According to TASK, FeNaO₆Cl (P312, No. 149) has a maximum local spin moment of 1.991 Bohr magnetons. At the vdW-DF-cx level, Cu₄YLa (F4̄3m, No. 216) shows a mean density of states in a window of roughly ±0.2 eV centred on EF of 1.037 states/eV per atom. According to DFT-r2SCAN, AuTi₂ (I4/mmm, No. 139) has a V/N of 17 A^3/atom. At the rVV10 level, Sn₂Hf₂Te₅S₃ (P1, No. 1) shows a mean density of states in a window of roughly ±0.4 eV centred on EF of 0.177 states/eV per atom. At the HISS level, NbNiSi (Imma) shows a V/N of 13 A^3/atom. Experimentally, WS2 (R3m) has an optical gap of 2.07 eV (3R). According to r²SCAN0, rhombohedral WS₂ has a calculated band gap of 2.3 eV. At the DFT-HSE06 level, Zn₂Ni₆N (Fm3̄m, No. 225) (remark: without LO-TO splitting) shows a highest-frequency Γ mode without LO–TO splitting of 605 cm⁻¹. At the DFT-PBEsol level, Ni₂LaMgSi₂ (P3̄m1, No. 164) shows a mean density of states in a window of roughly ±0.2 eV centred on EF of 0.635 states/eV per atom, a G_VRH of 61.17 GPa, an isotropic Young's modulus in the Voigt–Reuss–Hill (VRH) scheme of 154.9 GPa, an elastic tensor component C11 of 212.3 GPa, an elastic tensor component C12 of 68.44 GPa and an elastic tensor component C13 of 64.43 GPa. At the DFT-PBEsol level, Cu₃P (P6₃/mmc, No. 194) (remark: without LO-TO splitting) shows a highest-frequency Γ mode without LO–TO splitting of 348 cm⁻¹. At the WC level, AuRb₂Cs₂I₃ (Cmmm, No. 65) shows a highest Γ-point phonon frequency of the simulation cell of 91.92 cm⁻¹. According to DFT-r2SCAN, ScGd₅TeO₁₂ (P1, No. 1) has a CBM effective mass of 0.86 m_e. At the DFT-PBEsol level, NaRhS2 (P-3m1) shows a V/N of 18 A^3/atom. According to DFT-PBEsol, GaHg₂AgSe₃S (Cm, No. 8) has an E_f of -0.3 eV/atom. At the DFT-HSE06 level, Mg2Mn5Se2Te5 (R3m) (remark: not the ground state) shows a maximum local spin moment of 4.686 Bohr magnetons. At the DFT-r2SCAN level, Zr2HgI2Br2 (C2/m) shows an average nearest-neighbor distance at the 8-coordinate Zr site of 2.956 Å. At the MEAM (force field) level, TiAl3-type Pt₃V (-0.75% uniaxial strain along [110]) (remark: without LO-TO splitting) shows a highest-frequency Γ mode without LO–TO splitting of 276 cm⁻¹. At the DFT-r2SCAN level, HfSnO4 (I41/amd) shows a calculated density of 7.698 g/cc, an avg. NN distance rNN of 1.961 Å, a cell length a of 6.759 Å, a unit-cell parameter c of 6.822 Å and an average nearest-neighbor distance at the 4-coordinate Sn site of 1.933 Å. At the vdW-DF2 level, Rb₂AsOF₅ (I4mm, No. 107) (+1% biaxial strain in the (110) plane) shows a V/N of 18 A^3/atom. According to SevenNet-l3i5 (machine-learned potential), ZnCuTiMg (F4̄3m, No. 216) (+2% biaxial strain in the (110) plane) has a V/N of 16 A^3/atom. According to LAK, ScMgNS (P4/mmm, No. 123) has a CBM effective mass of 0.41 m_e. According to EAM (force field), Pd₆WMg (P4/mmm, No. 123) has a min. optical phonon freq. at Γ (imag. as negative) of 85.48 cm⁻¹. At the DFT-PBEsol level, Hf5BN4 (I4/m) shows a mean density of states in a window of roughly ±0.2 eV centred on EF of 0.253 states/eV per atom, a G_VRH of 181.9 GPa, an isotropic Young's modulus in the Voigt–Reuss–Hill (VRH) scheme of 442.2 GPa, an elastic tensor component C11 of 531.5 GPa, an elastic tensor component C12 of 134.5 GPa and an elastic tensor component C13 of 104.5 GPa. At the vdW-DF2 level, In₂TlCsCl₄ (P2/m, No. 10) (remark: doubtful) shows a CBM effective mass of 0.49 m_e. According to DFT-HSE06, InAl₃S₆ (R3, No. 146) has a V/N of 18 A^3/atom.